Simulation summary

* hydroxylated (101) surface of α-cristobalite SiO2, 4.9 OH nm⁻², all single silanols, reaction O-Hf(NEtMe)3* + O → O-Hf(NEtMe)2(NMeCHMe)* + OH (hydrogen abstraction by a radical; following O-H* + Hf(NEtMe)4 → O-Hf(NEtMe)3* + HNEtMe; the grafted Hf is bonded to one O and one OH of the surface), 1.63 nm² simulation cell: rev-vdW-DF2//r²SCAN+rVV10 (remark: not checked against measurements) reaction energy from separated reactants to separated products -0.80 eV
* Ta substituting for Al at the Σ5 (310)[001] symmetric tilt grain boundary in CsCl-type NiAl, 1.29 solute atoms per nm²: r²SCAN + Landauer transport (remark: this method missed its lab check on pure metals' clean boundaries; may not be converged) excess specific resistance relative to the clean boundary 0.236 fΩ m², areal resistance 0.810 fΩ m², mean electron reflectance 44.8 %, Landauer conductance per unit area 0.5527 ×10¹⁵ S/m²